Simulation summary

1. B2AsN in P-4m2: PBE (remark: doubtful: it includes the strain energy of another functional's geometry) mixing enthalpy with respect to F$\bar{4}$3m BN and F$\bar{4}$3m BAs 714.3 meV atom⁻¹